Simulation summary

unsupported (111) nanosheet comprising 5 cationic layers of orthorhombic Pca21-HfO₂, polar axis: c, surface substitution: one O by 2 F, substitutions per face: 1, cell area: 45 Å² | LDA on r2SCAN+rVV10 geometries (remark: not checked against measurements; includes the effect of the field from its faces' net charge) | surface excess energy per unit area, averaged over the top and bottom surfaces and referenced to the crystal and free HF and H₂O at 0 K: 0.803 J m⁻² | total energy referenced to the monoclinic (P21/c) bulk crystal and isolated HF and H₂O at T = 0 K: 273.7 meV per cation | reaction energy relative to the bare film per O replaced by 2 F, consuming HF and releasing H₂O (negative if favorable): -2.427 eV
unsupported (111) nanosheet comprising 5 cationic layers of orthorhombic Pca21-Hf₀.₅Zr₀.₅O₂, polar axis c, Hf and Zr in alternate planes, in-plane lattice relaxed, with areas as cut, bare | PBEsol on r2SCAN+rVV10 geometries (remark: not checked against measurements; includes the effect of the field from its faces' net charge) | surface excess energy per unit area relative to the parent crystal, averaged over both sides: 1.312 J m⁻² | relative energy ΔE referenced to monoclinic P21/c bulk: 426.9 meV per cation
unsupported (011) nanosheet comprising 8 cationic layers of orthorhombic Pca21-ZrO₂, polarization along c, 2 F⁻ adsorbed on the positive surface and 2 O replaced by F on the negative surface per 38 Å² cell | HSE06 on r2SCAN+rVV10 geometries (remark: not checked against measurements; includes the effect of the field from its faces' net charge; it may have no barrier to the lower form; only metastable) | surface excess energy per unit area, averaged over the top and bottom surfaces and referenced to the crystal and free HF and H₂O at 0 K: 0.598 J m⁻² | total energy referenced to the monoclinic (P21/c) bulk crystal and isolated HF and H₂O at T = 0 K: 239.3 meV per cation